According to DFT-HSE06, tetragonal RuIn3 [No. 136] (+0.75% biaxial strain in the (110) plane) has a cell volume per atom of 22.5 A^3/atom.